Calculated properties

DFT-r2SCAN gives Cs$_{2}$CdSeSO$_{6}$ (space group R$\bar{3}$m, No. 166) (R-3m order with 100% unlike pairs) an E − E(R3m ordering) of 2.091 meV/atom.
DFT-PBE gives GaAlAs2 (space group Ima2) an E − E(R3m ordering) of 0.323 meV/atom.
PBEsol+D3(BJ) predicts that InGaN$_{2}$ (space group F$\bar{4}$3m, No. 216) (remark: doubtful: it includes the strain energy of another functional's geometry) has an E − E(R3m ordering) of 0.094 meV/atom.
DFT-r2SCAN gives Ga2PSb (space group Ima2) an E − E(R3m ordering) of -6.359 meV/atom.
revPBE gives Au$_{2}$In$_{3}$Sn (space group R$\bar{3}$m, No. 166) (R-3m order with 25% unlike pairs) (remark: doubtful: it includes the strain energy of another functional's geometry) an E − E(R3m ordering) of 2.729 meV/atom.
optB88-vdW gives In$_{2}$PAs (space group P$\bar{4}$m2, No. 115) an E − E(R3m ordering) of -1.258 meV/atom.
DFT-PBE gives GaAlP$_{2}$ (space group P$\bar{4}$m2, No. 115) an E − E(R3m ordering) of 0.686 meV/atom.
DFT-PBEsol predicts that zinc tin nitride (space group P$\bar{4}$m2, No. 115) (remark: doubtful: it includes the strain energy of another functional's geometry) has an E − E(R3m ordering) of -100.9 meV/atom.
SevenNet-l3i5 (machine-learned potential) gives InAlP2 (space group F-43m) an E − E(R3m ordering) of 0.461 meV/atom.
Stillinger-Weber (force field) gives Zn$_{2}$SSe (space group Ima2, No. 46) an E − E(R3m ordering) of -0.714 meV/atom.
DFT-PBE gives Mg$_{4}$Zn$_{3}$O$_{7}$ (space group R$\bar{3}$m, No. 166) (R-3m order with 29% unlike pairs) an E − E(R3m ordering) of -0.027 meV/atom.
DFT-PBEsol predicts that Cs4SnTeS3 (space group Cc) has an E − E(R3m ordering) of -8.347 meV/atom.
DFT-r2SCAN gives aluminum monoxycarbide (space group P$\bar{4}$m2, No. 115) (remark: doubtful: it includes the strain energy of another functional's geometry) an E − E(R3m ordering) of -183.4 meV/atom.
DFT-r2SCAN gives Al2NP (space group P-4m2) (Pm order with 67% unlike pairs) an E − E(R3m ordering) of -66.39 meV/atom.
DFT-PBE predicts that B$_{2}$NP (space group P$\bar{4}$m2, No. 115) (Pm order with 67% unlike pairs) has an E − E(R3m ordering) of -25.90 meV/atom.
DFT (LDA) gives Ga$_{2}$PAs (space group F$\bar{4}$3m, No. 216) an E − E(R3m ordering) of -0.003 meV/atom.